Relaxed structures from a DFT study of these cases:
- an As vacancy with added 2 H near the interface of Al2O3 on cation-terminated In0.5Ga0.5As(001)
- an As vacancy near the interface of Al2O3 on cation-terminated In0.5Ga0.5As(001)

They can include metastable forms and reference structures, such as a clean host or a free molecule. Learned potentials proposed many of the starting structures, and made any amorphous part.

A periodic cell (Al58As47Ga28H4In28O98, charge +5), relaxed in r2SCAN:
263
Lattice="11.849 0 0 0 11.7451 0 0.4268 0.5867 31.418" pbc="T T T"
In 6.562 5.643 0.012
In 0.498 0.099 0.062
Ga 9.123 3.141 0.111
Ga 2.694 3.323 0.237
O 7.922 10.6 0.153
In 11.457 6.617 0.284
In 6.165 0.056 0.468
Ga 2.947 9.154 0.852
Ga 9.02 9.284 0.871
As 4.414 4.759 1.496
As 7.674 1.817 1.653
As 10.285 4.72 1.661
As 7.567 7.474 1.738
As 1.717 1.67 1.816
As 1.579 7.465 1.828
As 10.591 10.797 1.89
As 4.446 10.629 1.999
In 5.946 3.278 3.037
In 0.08 3.223 3.082
Ga 9.05 0.384 3.198
Ga 3.14 6.088 3.161
Ga 8.909 6.076 3.221
In 6.027 8.964 3.25
In 0.122 9.121 3.29
Ga 3.037 0.354 3.371
As 1.717 4.644 4.601
As 10.32 7.588 4.645
As 7.665 10.548 4.589
As 4.49 1.814 4.689
As 10.335 1.86 4.692
As 7.54 4.633 4.668
As 4.36 7.606 4.712
As 1.715 10.557 4.775
In 0.124 6.141 6.045
In 6.069 0.257 6.062
In 11.907 0.32 6.099
Ga 3.062 3.232 6.093
Ga 8.94 3.242 6.133
In 6.003 6.15 6.111
Ga 8.984 9.09 6.069
Ga 3.059 9.097 6.18
As 7.613 1.733 7.606
As 1.689 1.775 7.573
As 4.403 4.688 7.593
As 10.339 4.717 7.565
As 1.673 7.611 7.599
As 7.606 7.648 7.569
As 4.448 10.586 7.595
As 10.318 10.567 7.57
Ga 3.062 0.317 8.986
Ga 8.972 0.266 9.031
In 5.997 3.209 9.011
In 11.911 3.222 8.997
Ga 3.048 6.151 9.004
Ga 8.98 6.186 8.982
In 6.018 9.103 9.029
In 11.903 9.092 8.995
As 1.658 10.603 10.442
As 4.404 1.763 10.53
As 10.334 1.755 10.518
As 1.658 4.707 10.49
As 7.612 4.711 10.468
As 4.415 7.596 10.497
As 10.331 7.617 10.518
As 7.6 10.561 10.54
Ga 3.018 9.114 11.798
In 11.959 0.308 11.947
Ga 8.946 3.239 11.895
Ga 3.018 3.26 11.885
In 11.932 6.149 11.947
In 6.043 6.159 11.945
Ga 8.96 9.067 11.927
In 6.042 0.335 11.967
As 4.372 10.508 13.292
As 1.619 7.739 13.408
As 10.296 10.572 13.387
As 1.734 1.815 13.479
As 7.589 1.884 13.46
As 4.404 4.655 13.454
As 10.342 4.666 13.465
As 7.655 7.58 13.499
Ga 3.313 6.483 14.534
Ga 3.072 11.942 14.745
Ga 8.958 0.335 14.773
In 11.652 2.894 14.806
In 5.972 9.114 14.758
Ga 8.872 5.954 14.932
In 11.83 9.145 14.898
In 5.952 3.247 15.023
As 7.428 10.784 16.14
As 4.587 1.369 16.294
As 1.538 10.732 16.278
As 4.516 7.556 16.376
As 10.188 7.633 16.404
As 10.277 1.555 16.557
As 7.626 4.556 16.567
Ga 3.017 9.176 17.303
Ga 8.644 9.254 17.44
In 6.472 6.479 17.833
In 0.278 0.474 18.107
Ga 8.877 2.9 18.067
In 6.323 0.347 18.165
Ga 3.389 2.003 18.187
O 1.775 7.795 18.296
O 7.331 8.27 18.386
H 2.385 7.055 18.608
In 11.426 7.255 18.575
O 1.601 2.024 18.691
O 7.896 1.538 18.965
O 4.34 3.331 19.032
O 2.973 10.037 19.038
H 9.671 3.791 19.054
O 8.694 10.29 19.085
O 4.126 0.852 19.567
H 1.814 5.037 19.6
O 3.225 5.966 19.581
Al 1.573 9.104 19.622
O 11.663 9.159 19.587
O 5.786 10.471 19.669
O 0.945 4.6 19.843
Al 4.564 4.846 19.833
O 5.98 5.926 19.79
Al 7.209 9.378 19.788
O 11.651 11.638 20.055
Al 1.206 2.846 20.208
Al 10.062 10.773 20.176
Al 4.085 10.919 20.173
O 11.671 6.883 20.585
Al 4.441 2.307 20.743
Al 7.986 1.517 20.809
O 11.454 2.526 20.823
O 6.285 2.261 20.916
O 2.294 8.302 20.97
O 9.555 0.527 21.148
Al 3.111 6.799 21.124
O 2.651 2.907 21.201
O 7.2 8.261 21.181
O 9.66 9.461 21.269
O 4.745 4.078 21.441
Al 0.449 5.466 21.376
Al 6.218 6.747 21.405
Al 11.053 8.355 21.451
O 8.566 3.115 21.55
O 3.183 10.618 21.737
Al 11.409 0.881 21.76
Al 10.279 3.299 22.022
Al 6.751 3.703 21.999
O 2.109 5.661 22.05
O 4.579 6.937 22.008
O 7.348 11.941 21.951
O 4.364 1.072 22.164
O 10.935 4.911 22.311
O 1.272 0.926 22.406
O 6.942 5.46 22.375
Al 3.08 4.095 22.548
O 9.955 7.444 22.549
Al 8.523 8.558 22.489
O 0.402 9.147 22.483
Al 2.214 9.261 22.499
Al 6.006 1.029 22.741
Al 8.958 11.563 22.908
Al 2.875 12.054 22.877
O 10.84 11.422 23.044
O 11.035 2.252 23.23
O 6.495 2.671 23.411
O 1.604 3.759 23.646
Al 10.254 6.098 23.633
O 2.911 8.106 23.649
O 8.591 9.967 23.618
O 4.185 4.757 23.774
O 7.65 7.694 23.802
Al 1.109 2.053 23.854
Al 11.853 10.272 23.852
O 8.831 1.237 23.992
Al 3.835 6.568 23.963
O 1.879 10.384 24.039
Al 7.209 6.027 24.108
O 8.922 5.172 24.255
O 2.848 1.309 24.362
O 11.811 6.382 24.446
O 6.218 12.175 24.44
Al 7.316 1.798 24.709
O 5.382 6.861 24.722
Al 1.202 5.124 24.799
Al 10.333 1.685 24.965
Al 8.221 8.934 25.087
Al 2.466 9.022 25.124
O 12.118 1.415 25.246
O 11.069 9.556 25.231
Al 5.08 4.516 25.293
O 6.81 4.745 25.26
O 2.651 5.973 25.291
O 6.421 9.533 25.379
O 9.545 7.516 25.497
Al 8.566 4.146 25.737
Al 11.472 7.788 25.736
O 10.288 3.372 25.77
Al 3.722 1.406 25.936
Al 5.463 8.172 25.944
Al 6.116 11.179 25.924
O 4.697 2.928 25.999
O 7.869 2.538 26.142
O 1.302 8.341 26.212
O 3.79 8.76 26.213
O 1.08 4.288 26.348
O 9.764 12.233 26.278
O 4.587 11.739 26.557
O 8.649 9.668 26.677
Al 10.321 10.504 26.734
Al 0.76 1.04 26.882
O 4.575 5.304 26.891
O 2.418 1.472 27.146
Al 11.442 3.67 27.128
Al 2.665 5.087 27.084
Al 9.431 6.645 27.054
O 11.198 6.57 27.057
O 6.655 7.429 27.062
O 12.125 11.159 27.067
O 6.974 12.053 27.225
O 8.782 5.033 27.27
Al 8.492 1.262 27.42
Al 2.647 8.086 27.614
Al 4.909 3.626 27.79
O 11.557 2.063 27.874
O 1.955 6.452 28.001
Al 7.677 8.81 28.04
Al 5.667 6.302 28.12
O 3.156 3.785 28.237
O 10.852 9.44 28.215
O 4.23 7.528 28.365
O 6.075 9.677 28.371
Al 5.444 12.07 28.401
O 4.951 2.054 28.505
O 6.322 4.588 28.475
Al 12.144 6.204 28.479
O 8.916 7.46 28.457
O 8.868 2.65 28.578
Al 0.394 10.402 28.637
Al 8.071 4.207 28.747
O 11.777 4.494 28.71
O 1.993 9.505 28.683
Al 3.113 1.927 28.796
O 9.272 12.023 28.826
O 3.733 11.88 29.162
Al 10.574 1.416 29.256
Al 5.231 8.547 29.411
Al 10.024 8.466 29.478
O 8.452 9.481 29.527
O 6.242 7.108 29.72
O 11.458 7.187 29.693
O 11.779 11.77 29.719
Al 3.048 10.447 29.77
Al 8.122 11.139 29.819
O 1.739 2.126 29.928
O 6.55 11.972 29.85
Al 0.661 3.535 30.053
O 8.363 4.756 30.447
O 10.92 2.676 30.594
O 4.213 9.352 30.569
H 4.163 3.251 30.696
O 1.52 4.661 31.077
O 10.492 8.823 31.191
O 2.155 10.748 31.25

A periodic cell (Al58As47Ga28H4In28O98, charge +5), relaxed in r2SCAN:
263
Lattice="11.849 0 0 0 11.7451 0 0.4268 0.5867 31.418" pbc="T T T"
In 6.553 5.648 0.012
In 0.504 0.103 0.068
Ga 9.111 3.143 0.108
Ga 2.685 3.327 0.237
O 7.923 10.598 0.161
In 11.459 6.604 0.28
In 6.166 0.051 0.485
Ga 2.943 9.148 0.852
Ga 9.018 9.277 0.874
As 4.418 4.747 1.505
As 7.681 1.81 1.663
As 10.285 4.712 1.664
As 7.569 7.466 1.748
As 1.725 1.667 1.825
As 1.582 7.453 1.83
As 10.597 10.785 1.895
As 4.447 10.614 2.008
In 5.952 3.267 3.047
In 0.081 3.214 3.088
Ga 9.058 0.371 3.205
Ga 3.144 6.076 3.168
Ga 8.915 6.065 3.229
In 6.03 8.952 3.262
In 0.128 9.107 3.297
Ga 3.044 0.342 3.38
As 1.726 4.626 4.613
As 7.678 10.529 4.601
As 4.503 1.795 4.703
As 10.348 1.841 4.703
As 7.553 4.616 4.681
As 4.37 7.585 4.725
As 10.333 7.568 4.66
As 1.726 10.538 4.785
In 6.084 0.235 6.077
In 11.919 0.3 6.111
Ga 3.073 3.211 6.106
Ga 8.954 3.221 6.146
In 0.137 6.119 6.063
In 6.015 6.129 6.124
Ga 8.997 9.069 6.084
Ga 3.071 9.075 6.192
As 1.705 1.747 7.59
As 7.635 1.705 7.624
As 4.419 4.663 7.609
As 10.358 4.685 7.586
As 1.692 7.585 7.619
As 7.624 7.618 7.588
As 10.338 10.542 7.588
As 4.47 10.556 7.611
Ga 3.083 0.286 8.998
In 6.015 3.181 9.022
In 11.928 3.186 9.023
Ga 3.068 6.123 9.026
Ga 9.001 6.155 9.002
In 11.921 9.065 9.016
Ga 8.995 0.238 9.053
In 6.034 9.067 9.051
As 4.423 1.735 10.543
As 1.677 4.677 10.512
As 7.638 4.67 10.487
As 4.444 7.555 10.533
As 10.352 7.586 10.538
As 1.693 10.563 10.462
As 10.364 1.71 10.56
As 7.627 10.522 10.558
Ga 3.046 9.075 11.832
Ga 3.04 3.229 11.902
Ga 8.976 3.208 11.923
In 6.06 0.297 11.967
In 12.001 0.253 11.983
In 6.081 6.113 11.979
In 11.955 6.122 11.971
Ga 8.981 9.028 11.956
As 4.41 10.476 13.318
As 1.649 7.695 13.447
As 10.358 10.489 13.42
As 1.772 1.784 13.508
As 7.622 1.817 13.473
As 4.428 4.611 13.484
As 10.356 4.654 13.496
As 7.69 7.532 13.536
Ga 3.346 6.443 14.575
Ga 9.022 0.278 14.766
In 11.682 2.879 14.807
In 5.991 9.056 14.781
Ga 3.088 11.886 14.768
In 5.988 3.182 15.016
Ga 8.954 5.976 15.012
In 11.83 9.025 14.985
As 7.608 10.604 16.122
As 1.525 10.709 16.279
As 4.656 1.264 16.355
As 4.506 7.557 16.421
As 10.278 1.553 16.542
As 7.611 4.55 16.586
As 10.34 7.451 16.613
Ga 2.954 9.141 17.365
Ga 8.79 9.134 17.577
In 6.485 6.512 17.852
H 5.145 3.525 17.996
In 0.291 0.512 18.084
Ga 8.886 2.908 18.053
In 6.515 11.95 18.072
Ga 3.345 1.94 18.18
O 1.722 7.761 18.334
O 7.35 8.277 18.447
O 1.565 2.183 18.544
O 4.392 3.617 18.6
In 11.719 6.391 18.588
H 2.425 7.082 18.704
O 7.892 1.558 18.956
H 9.715 3.796 19.019
O 2.858 10.061 19.058
O 8.711 10.306 19.109
O 3.324 6.167 19.515
Al 1.401 9.077 19.616
O 5.75 10.514 19.641
O 4.008 0.965 19.658
O 0.653 4.743 19.711
O 11.523 9.325 19.738
Al 4.538 4.964 19.803
O 6.038 5.908 19.806
Al 7.205 9.417 19.832
Al 1.104 3.049 20.04
O 11.69 11.773 20.032
Al 4.013 10.949 20.149
Al 10.183 10.721 20.165
O 11.686 6.983 20.58
Al 7.993 1.492 20.794
O 11.453 2.569 20.81
Al 4.377 2.264 20.922
O 6.25 2.3 20.916
O 2.247 8.35 20.952
O 9.567 0.527 21.131
O 2.555 2.971 21.057
Al 3.083 6.86 21.092
O 7.153 8.291 21.215
O 4.606 4.072 21.314
Al 0.411 5.522 21.326
O 9.579 9.54 21.341
Al 6.21 6.753 21.417
Al 10.998 8.414 21.409
O 8.584 3.11 21.528
Al 11.442 0.926 21.731
O 3.193 10.641 21.752
O 7.332 11.937 21.93
Al 10.303 3.323 22.006
Al 6.867 3.677 22.01
O 2.079 5.682 21.972
O 4.555 6.926 21.999
O 4.34 1.097 22.285
O 10.914 4.951 22.294
O 1.286 0.95 22.431
O 6.913 5.44 22.378
Al 3.003 4.145 22.473
O 9.916 7.463 22.521
Al 8.495 8.587 22.515
O 0.369 9.14 22.511
Al 2.182 9.278 22.474
Al 6.014 1.003 22.782
Al 8.993 11.543 22.865
O 10.865 11.448 23.023
Al 2.833 12.009 22.962
O 11.039 2.283 23.227
O 6.531 2.653 23.407
O 1.587 3.783 23.614
Al 10.238 6.122 23.606
O 2.898 8.115 23.617
O 4.166 4.748 23.704
O 8.576 9.99 23.658
O 7.626 7.703 23.816
Al 11.838 10.282 23.848
Al 1.1 2.076 23.856
Al 3.829 6.57 23.911
O 8.846 1.221 23.969
O 1.889 10.409 24.023
Al 7.196 6.031 24.111
O 8.91 5.193 24.25
O 2.816 1.309 24.415
O 11.79 6.399 24.439
O 6.237 12.165 24.466
Al 7.35 1.777 24.712
O 5.365 6.845 24.705
Al 1.185 5.141 24.779
Al 10.329 1.696 24.955
Al 8.208 8.948 25.105
Al 2.464 9.016 25.099
O 6.788 4.739 25.246
O 11.06 9.578 25.237
O 12.108 1.446 25.254
Al 5.048 4.53 25.254
O 2.651 5.973 25.251
O 6.406 9.534 25.393
O 9.529 7.542 25.503
Al 8.554 4.157 25.731
Al 11.458 7.803 25.726
O 10.277 3.388 25.766
Al 5.454 8.161 25.929
Al 3.711 1.418 25.961
O 4.672 2.949 25.989
Al 6.116 11.178 25.956
O 7.871 2.542 26.138
O 1.295 8.355 26.192
O 3.784 8.758 26.193
O 9.756 0.505 26.282
O 1.073 4.303 26.33
O 4.588 11.754 26.578
O 8.637 9.687 26.693
Al 10.313 10.521 26.735
Al 0.754 1.056 26.884
O 4.561 5.32 26.872
O 11.188 6.586 27.05
Al 11.438 3.682 27.118
Al 2.658 5.098 27.066
Al 9.421 6.658 27.052
O 6.647 7.432 27.056
O 12.116 11.177 27.067
O 2.41 1.48 27.174
O 6.974 12.066 27.248
O 8.764 5.049 27.264
Al 8.492 1.278 27.43
Al 2.644 8.103 27.599
Al 4.898 3.645 27.77
O 11.552 2.08 27.878
O 1.95 6.468 27.977
Al 7.673 8.82 28.049
Al 5.654 6.312 28.113
O 3.147 3.806 28.233
O 10.851 9.452 28.218
O 4.223 7.542 28.358
O 6.077 9.684 28.381
Al 5.443 12.098 28.417
O 4.945 2.079 28.5
O 6.308 4.603 28.468
Al 12.142 6.218 28.465
O 8.911 7.468 28.461
O 8.851 2.668 28.579
Al 0.395 10.415 28.632
Al 8.055 4.223 28.743
O 11.78 4.508 28.702
O 1.998 9.524 28.673
Al 3.11 1.951 28.811
O 9.274 12.04 28.838
O 3.738 11.904 29.189
Al 10.584 1.422 29.262
Al 5.225 8.553 29.41
Al 10.025 8.474 29.479
O 8.455 9.492 29.534
O 6.231 7.112 29.721
O 11.465 7.197 29.688
O 11.787 11.78 29.722
Al 3.049 10.461 29.772
Al 8.121 11.15 29.825
O 1.735 2.145 29.943
O 6.55 11.987 29.864
Al 0.653 3.552 30.053
O 8.35 4.763 30.449
O 10.915 2.689 30.593
O 4.208 9.358 30.569
H 4.147 3.26 30.685
O 1.511 4.675 31.085
O 10.489 8.814 31.196
O 2.151 10.746 31.254

A periodic cell (Al58As47Ga28H4In28O98, charge +5), relaxed in r2SCAN:
263
Lattice="11.849 0 0 0 11.7451 0 0.4268 0.5867 31.418" pbc="T T T"
In 6.559 5.641 0.015
In 0.503 0.089 0.073
Ga 9.118 3.135 0.113
Ga 2.696 3.319 0.242
O 7.924 10.596 0.161
In 11.454 6.611 0.291
In 6.163 0.05 0.474
Ga 2.947 9.143 0.854
Ga 9.02 9.278 0.881
As 4.412 4.756 1.496
As 7.672 1.813 1.654
As 10.281 4.714 1.662
As 7.563 7.47 1.741
As 1.717 1.668 1.82
As 1.577 7.459 1.831
As 10.591 10.793 1.895
As 4.443 10.623 1.999
In 5.944 3.274 3.038
In 0.077 3.218 3.084
Ga 9.048 0.381 3.201
Ga 3.137 6.083 3.164
Ga 8.906 6.072 3.223
In 6.023 8.961 3.254
In 0.122 9.116 3.294
Ga 3.036 0.35 3.372
As 1.714 4.639 4.602
As 10.317 7.585 4.644
As 7.663 10.546 4.588
As 4.488 1.811 4.689
As 10.332 1.857 4.693
As 7.537 4.63 4.668
As 4.356 7.601 4.712
As 1.713 10.555 4.776
In 0.122 6.139 6.045
In 6.067 0.255 6.063
In 11.905 0.318 6.101
Ga 3.059 3.228 6.093
Ga 8.937 3.24 6.133
In 6.001 6.147 6.112
Ga 8.982 9.088 6.069
Ga 3.056 9.094 6.18
As 7.61 1.732 7.605
As 1.686 1.773 7.572
As 4.399 4.686 7.591
As 10.335 4.717 7.562
As 1.668 7.611 7.598
As 7.602 7.648 7.568
As 4.444 10.585 7.591
As 10.315 10.565 7.569
Ga 3.059 0.315 8.985
Ga 8.97 0.266 9.028
In 5.993 3.207 9.01
In 11.908 3.224 8.993
Ga 3.046 6.152 9
Ga 8.977 6.186 8.98
In 6.013 9.102 9.027
In 11.899 9.092 8.997
As 1.656 10.602 10.441
As 4.401 1.761 10.527
As 10.332 1.758 10.511
As 1.655 4.711 10.483
As 7.607 4.714 10.463
As 4.41 7.598 10.494
As 10.325 7.618 10.518
As 7.595 10.562 10.533
Ga 3.014 9.113 11.802
In 11.959 0.314 11.941
Ga 8.943 3.242 11.886
Ga 3.015 3.265 11.876
In 6.04 6.162 11.942
In 11.937 6.158 11.944
Ga 8.951 9.07 11.924
In 6.04 0.334 11.964
As 4.372 10.509 13.291
As 4.399 4.659 13.446
As 1.618 7.742 13.413
As 10.291 10.581 13.37
As 1.735 1.824 13.469
As 7.585 1.889 13.451
As 10.342 4.671 13.451
As 7.642 7.586 13.5
Ga 3.313 6.483 14.538
Ga 3.074 11.953 14.736
Ga 8.956 0.34 14.759
In 11.649 2.899 14.794
In 5.954 9.11 14.774
Ga 8.879 5.964 14.916
In 11.82 9.163 14.889
In 5.95 3.255 15.013
As 7.437 10.779 16.128
As 1.547 10.746 16.247
As 4.594 1.375 16.29
As 4.482 7.559 16.395
As 10.191 7.641 16.39
As 10.277 1.558 16.547
As 7.637 4.557 16.55
Ga 2.897 9.113 17.338
Ga 8.662 9.257 17.429
In 6.496 6.501 17.788
In 0.299 0.478 18.075
Ga 8.879 2.898 18.055
In 6.331 12.081 18.142
Ga 3.407 2.007 18.188
O 1.718 7.921 18.298
O 7.333 8.285 18.372
In 11.519 7.331 18.516
O 1.616 2.027 18.682
H 2.99 6.598 18.842
O 7.894 1.534 18.957
O 4.318 3.385 19.009
O 2.944 10.108 19.047
H 9.655 3.78 19.061
O 8.734 10.273 19.078
H 1.716 4.981 19.519
O 4.165 0.891 19.584
O 3.258 6.032 19.6
Al 1.546 9.145 19.613
O 11.602 9.218 19.664
O 5.798 10.481 19.665
O 0.891 4.562 19.826
Al 4.64 4.851 19.836
O 6.006 5.952 19.766
Al 7.23 9.389 19.778
O 11.688 11.674 20.043
Al 1.203 2.81 20.211
Al 10.134 10.722 20.155
Al 4.089 10.938 20.161
O 11.686 6.902 20.549
Al 8.006 1.515 20.79
Al 4.458 2.351 20.752
O 11.456 2.519 20.838
O 6.315 2.363 20.905
O 2.294 8.364 20.974
O 9.571 0.503 21.137
O 2.637 2.892 21.203
Al 3.093 6.879 21.214
O 7.217 8.269 21.173
Al 0.43 5.482 21.342
O 9.648 9.48 21.302
O 4.664 4.133 21.434
Al 6.246 6.758 21.393
Al 11.048 8.361 21.437
O 8.617 3.102 21.565
Al 11.417 0.866 21.75
O 3.217 10.658 21.764
O 7.345 11.974 21.938
Al 10.32 3.297 22.041
Al 6.891 3.696 22.032
O 2.1 5.658 22
O 4.609 6.953 21.981
O 4.392 1.141 22.176
O 10.944 4.921 22.307
O 1.278 0.93 22.41
O 6.957 5.46 22.367
Al 3.072 4.108 22.536
O 9.956 7.439 22.539
Al 8.53 8.566 22.49
O 0.394 9.143 22.491
Al 2.208 9.306 22.511
Al 6.021 1.045 22.763
Al 8.975 11.555 22.885
Al 2.904 12.112 22.852
O 10.853 11.424 23.049
O 11.055 2.257 23.254
O 6.538 2.676 23.427
O 1.606 3.768 23.647
Al 10.25 6.103 23.634
O 2.899 8.084 23.624
O 8.584 9.976 23.625
O 4.171 4.766 23.788
O 7.654 7.697 23.798
Al 1.103 2.056 23.86
Al 11.845 10.259 23.863
O 8.849 1.221 23.99
Al 3.828 6.564 24.026
Al 7.201 6.037 24.114
O 1.861 10.359 24.062
O 8.92 5.164 24.246
O 2.853 1.31 24.366
O 6.226 12.175 24.448
O 11.805 6.377 24.455
Al 7.345 1.777 24.724
O 5.392 6.876 24.722
Al 1.191 5.118 24.811
Al 10.343 1.675 24.974
Al 8.22 8.937 25.088
Al 2.451 8.997 25.119
O 11.058 9.546 25.242
O 12.127 1.411 25.259
Al 5.086 4.479 25.29
O 6.809 4.745 25.257
O 2.632 5.981 25.311
O 6.423 9.532 25.384
O 9.539 7.504 25.499
Al 8.57 4.144 25.737
Al 11.464 7.779 25.745
O 10.291 3.368 25.776
Al 3.721 1.389 25.943
Al 6.121 11.175 25.932
O 4.705 2.905 26.003
Al 5.466 8.177 25.956
O 7.877 2.536 26.149
O 1.294 8.327 26.219
O 3.781 8.741 26.199
O 9.765 12.229 26.288
O 1.082 4.277 26.356
O 4.59 11.726 26.563
O 8.648 9.662 26.683
Al 10.32 10.498 26.742
Al 0.763 1.03 26.893
O 4.573 5.287 26.879
Al 11.443 3.66 27.137
Al 2.663 5.077 27.096
Al 9.426 6.639 27.06
O 11.193 6.563 27.065
O 6.66 7.421 27.062
O 12.124 11.15 27.074
O 2.422 1.461 27.156
O 6.978 12.053 27.23
O 8.776 5.029 27.271
Al 8.497 1.26 27.433
Al 2.641 8.076 27.614
Al 4.91 3.614 27.794
O 11.558 2.054 27.883
O 1.952 6.442 28.012
Al 7.676 8.804 28.044
Al 5.668 6.292 28.114
O 3.16 3.777 28.243
O 10.849 9.433 28.223
O 4.232 7.519 28.351
O 6.069 9.666 28.361
Al 5.446 12.06 28.408
O 4.954 2.045 28.511
O 6.319 4.58 28.473
Al 12.14 6.196 28.488
O 8.913 7.454 28.463
O 8.864 2.648 28.585
Al 0.394 10.392 28.644
O 11.776 4.486 28.717
O 1.994 9.495 28.684
Al 3.116 1.918 28.807
Al 8.068 4.203 28.751
O 9.275 12.02 28.836
O 3.735 11.871 29.169
Al 10.585 1.403 29.269
Al 5.227 8.536 29.407
Al 10.021 8.46 29.486
O 8.447 9.476 29.531
O 6.238 7.099 29.716
O 11.454 7.181 29.7
O 11.784 11.759 29.726
Al 3.047 10.437 29.773
Al 8.126 11.134 29.83
O 1.738 2.118 29.933
O 6.55 11.958 29.855
Al 0.66 3.527 30.062
O 8.359 4.754 30.449
O 10.92 2.668 30.6
O 4.211 9.339 30.567
H 4.156 3.24 30.694
O 1.522 4.656 31.08
O 10.489 8.819 31.196
O 2.154 10.736 31.251
